Simulation summary

| Compound | Space group | Functional | Result |
|---|---|---|---|
| Cu3Zn2Al | Cmmm | r²SCAN | unscreened plasma energy of free electrons 8.49 eV; least unscreened plasma energy over polarisations 8.38 eV; lowest plasmon 14.57 eV; sunlight absorbed by an opaque piece 26 %; daylight through a 10 nm film 26 %; width of hyperbolic range 0.00 eV |
| Ni8ZnP2 | P-1 | r²SCAN | permittivity at 633 nm (ε1) -4.5; permittivity at 633 nm (ε2) 17 |
| DyAuIn | P-62m | r²SCAN | interband ε2 (3 eV) 17; interband ε2 (5 eV) 5.6 |
| Mn2NbV3O12 | P1 | r²SCAN+U | elastic constant (C44) 46.3 GPa; elastic constant (C55) 57.7 GPa; elastic constant (C66) 51.3 GPa; elastic constant (C14) -5.2 GPa; elastic constant (C15) 15.8 GPa; elastic constant (C16) 1.6 GPa |